Calculated properties

compound  space group  method  result
orthorhombic EuTiN2 (europium titanium nitride)  Pmmn, no. 59  DFT-r2SCAN  partial DOS of Eu 5d states at E_F per eV and Eu atom 0.037; partial DOS of Eu 4f states at E_F per eV and Eu atom 0.81; partial DOS of Ti 3d states at E_F per eV and Ti atom 0.12; partial DOS of N 2p states at E_F per eV and N atom 0.022
monoclinic intermetallic La3Au7Ga4  C2/m, no. 12  DFT-r2SCAN  partial DOS of La 5d states at E_F per eV and La atom 0.88; partial DOS of La 4f states at E_F per eV and La atom 0.10; partial DOS of Au 5d states at E_F per eV and Au atom 0.11; partial DOS of Ga 4s states at E_F per eV and Ga atom 0.052; partial DOS of Ga 4p states at E_F per eV and Ga atom 0.66
monoclinic intermetallic Sr2FeRh2  C2/c, no. 15  DFT-r2SCAN  partial DOS of Sr 4d states at E_F per eV and Sr atom 0.28; partial DOS of Fe 3d states at E_F per eV and Fe atom 0.61; partial DOS of Rh 4d states at E_F per eV and Rh atom 0.24
trigonal intermetallic HfNbMn4  P-3m1, no. 164  DFT-r2SCAN  partial DOS of Hf 5d states at E_F per eV and Hf atom 0.56; partial DOS of Nb 4d states at E_F per eV and Nb atom 1.03; partial DOS of Mn 3d states at E_F per eV and Mn atom 0.44
tetragonal intermetallic Cr3CoPd12  P4/mmm, no. 123  DFT-r2SCAN  partial DOS of Cr 3d states at E_F per eV and Cr atom 1.52; partial DOS of Co 3d states at E_F per eV and Co atom 1.64; partial DOS of Pd 4d states at E_F per eV and Pd atom 1.15
Ba3Pt4Bi4  P-1  r2SCAN+rVV10  partial DOS of Ba 5d states at E_F per eV and Ba atom 0.38; partial DOS of Pt 5d states at E_F per eV and Pt atom 0.38; partial DOS of Bi 6s states at E_F per eV and Bi atom 0.045; partial DOS of Bi 6p states at E_F per eV and Bi atom 0.57
triclinic intermetallic TaNb3Mo  P-1, no. 2  DFT-r2SCAN  partial DOS of Ta 5d states at E_F per eV and Ta atom 1.02; partial DOS of Nb 4d states at E_F per eV and Nb atom 1.04; partial DOS of Mo 4d states at E_F per eV and Mo atom 0.62
Na2Cu2ZrSe4  C2/m  DFT-r2SCAN  partial DOS of Cu 3d states at E_F per eV and Cu atom 0.054; partial DOS of Zr 4d states at E_F per eV and Zr atom 0.15; partial DOS of Se 4p states at E_F per eV and Se atom 0.049
YCu2Ga3  P6/mmm  DFT-r2SCAN  partial DOS of Y 4d states at E_F per eV and Y atom 0.55; partial DOS of Cu 3d states at E_F per eV and Cu atom 0.073; partial DOS of Ga 4s states at E_F per eV and Ga atom 0.061; partial DOS of Ga 4p states at E_F per eV and Ga atom 0.17
tetragonal intermetallic ZrTiSn  I4/mmm, no. 139  DFT-r2SCAN  partial DOS of Zr 4d states at E_F per eV and Zr atom 0.75; partial DOS of Ti 3d states at E_F per eV and Ti atom 0.67; partial DOS of Sn 5s states at E_F per eV and Sn atom 0.003; partial DOS of Sn 5p states at E_F per eV and Sn atom 0.081
orthorhombic intermetallic NaEuAg2In4  Amm2, no. 38  DFT-r2SCAN  partial DOS of Eu 5d states at E_F per eV and Eu atom 0.47; partial DOS of Eu 4f states at E_F per eV and Eu atom 0.53; partial DOS of Ag 4d states at E_F per eV and Ag atom 0.041; partial DOS of In 5s states at E_F per eV and In atom 0.074; partial DOS of In 5p states at E_F per eV and In atom 0.42
Ba2CeAcSe4  P2/m  r2SCAN+rVV10  partial DOS of Ba 5d states at E_F per eV and Ba atom 0.56; partial DOS of Ce 5d states at E_F per eV and Ce atom 0.76; partial DOS of Ce 4f states at E_F per eV and Ce atom 1.55; partial DOS of Ac 6d states at E_F per eV and Ac atom 0.84; partial DOS of Ac 5f states at E_F per eV and Ac atom 0.084; partial DOS of Se 4p states at E_F per eV and Se atom 0.045